DFT results

r2SCAN meta-GGA predicts that a complex of substitutional Al on the Zr site and substitutional Sr on the Zr site in baddeleyite (zirconia) (charge -3) (remark: such values missed their lab check) has an initial-state shift in O 1s core-electron binding energy (ΔCEBE) from its perfect-crystal value, for a single atom 1.0 Å from the defect center of -1.51 eV, an initial-state shift in O 1s core-electron binding energy (ΔCEBE) from its perfect-crystal value, for a single atom 2.1 Å from the defect center of -0.58 eV, an initial-state shift in O 1s core-electron binding energy (ΔCEBE) from its perfect-crystal value, for a single atom 2.3 Å from the defect center of -0.67 eV, an initial-state shift in O 1s core-electron binding energy (ΔCEBE) from its perfect-crystal value, for a single atom 2.6 Å from the defect center of -0.81 eV, an initial-state shift in O 1s core-electron binding energy (ΔCEBE) from its perfect-crystal value, for a single atom 3.1 Å from the defect center of -0.76 eV and an initial-state shift in O 1s core-electron binding energy (ΔCEBE) from its perfect-crystal value, for a single atom 3.2 Å from the defect center of -0.66 eV. r2SCAN meta-GGA gives F on O's site next to La on Zr's site in HfZrO4 [Pc] (polar orthorhombic phase, Hf and Zr in alternate (001) planes, charge 0, on the O site with 2 Zr at 2.04 to 2.16 Å and 1 Hf at 2.13 Å) (remark: such values missed their lab check) an initial-state shift in O 1s core-electron binding energy (ΔCEBE) from its perfect-crystal value, for a single atom 4.8 Å from the defect center of 0.24 eV. r2SCAN meta-GGA predicts that a complex of substitutional N on the O site and a vacancy on the O sublattice in rhombohedral lanthanum aluminate (charge +1) (remark: such values missed their lab check) has an initial-state shift in O 1s core-electron binding energy (ΔCEBE) from its perfect-crystal value, for a single atom 3.3 Å from the defect center of 0.38 eV, an initial-state shift in O 1s core-electron binding energy (ΔCEBE) from its perfect-crystal value, for a single atom 3.5 Å from the defect center of 0.42 eV, an initial-state shift in O 1s core-electron binding energy (ΔCEBE) from its perfect-crystal value, for a single atom 3.8 Å from the defect center of 0.35 eV and an initial-state shift in O 1s core-electron binding energy (ΔCEBE) from its perfect-crystal value, for a single atom 4.9 Å from the defect center of 0.46 eV. r2SCAN meta-GGA gives a complex of substitutional Al on the Mg site and substitutional Li on the Mg site in magnesium oxide (charge 0) (remark: such values missed their lab check) an initial-state O 1s core-level binding-energy shift relative to the perfect crystal, averaged over 2 atoms 1.4 Å from the defect center of 0.09 eV, an initial-state O 1s core-level binding-energy shift relative to the perfect crystal, averaged over 2 atoms 2.5 Å from the defect center of 0.43 eV, an initial-state O 1s core-level binding-energy shift relative to the perfect crystal, averaged over 2 atoms 2.6 Å from the defect center of -0.45 eV, an initial-state shift in O 1s core-electron binding energy (ΔCEBE) from its perfect-crystal value, for a single atom 3.2 Å from the defect center of 0.38 eV, an initial-state O 1s core-level binding energy shift relative to the pristine crystal, averaged over 2 atoms at 3.3 Å from the defect center (lower value of 2 inequivalent site types at that distance) of -0.41 eV and an initial-state O 1s core-level binding energy shift relative to the pristine crystal for an atom 3.3 Å from the defect center (higher value of 2 inequivalent site types at that distance) of 0.39 eV. r2SCAN meta-GGA gives a complex of substitutional Na on the Zn site and a Li interstitial in zinc oxide (charge 0) (remark: such values missed their lab check) an initial-state O 1s core-level binding-energy shift relative to the perfect crystal, averaged over 2 atoms 1.7 Å from the defect center of -0.41 eV, an initial-state ΔE_B(O 1s), defective minus perfect crystal, for a single atom 2.8 Å from the defect centre (lower signed value of 2 site types there) of 0.14 eV, an initial-state O 1s core-level binding energy shift relative to the pristine crystal for an atom 2.8 Å from the defect center (higher value of 2 inequivalent site types at that distance) of 0.23 eV, an initial-state ΔE_B(O 1s), defective minus perfect crystal, for a single atom 2.9 Å from the defect centre (lower signed value of 2 site types there) of -0.93 eV, an initial-state O 1s core-level binding energy shift relative to the pristine crystal for an atom 2.9 Å from the defect center (higher value of 2 inequivalent site types at that distance) of -0.81 eV and an initial-state O 1s core-level binding-energy shift relative to the perfect crystal, averaged over 2 atoms 3.7 Å from the defect center of 0.12 eV.